First-principles data

We ran r²SCAN+rVV10 on AlSi$_2$Bi [I4/mmm, no. 139] and found that its ρ is 5.37 g/cc, its ΔE vs. competing phases is 379 meV atom⁻¹, its atomization energy per atom is 3.60 eV per atom and its electronic DOS g(E$_F$) is 0.40 per eV per atom.
When SrTa$_3$O$_4$ [P4mm, no. 99] is calculated with r2SCAN meta-GGA, the ρ is 10.59 g/cc, the ΔE vs. competing phases is 90 meV atom⁻¹, the atomization energy per atom is 7.11 eV per atom and the electronic DOS g(E$_F$) is 0.34 per eV per atom.
When CuIrO3 [P2/m] is calculated with r2SCAN meta-GGA, the ρ is 9.16 g/cc, the ΔE vs. competing phases is 58 meV atom⁻¹, the atomization energy per atom is 4.73 eV per atom and the electronic DOS g(E$_F$) is 0.30 per eV per atom.
We ran r2SCAN meta-GGA on Sr$_5$O$_4$ [P4/nmm, no. 129] and found that its ρ is 4.50 g/cc, its ΔE vs. competing phases is 28 meV atom⁻¹, its atomization energy per atom is 4.88 eV per atom and its electronic DOS g(E$_F$) is 0.04 per eV per atom.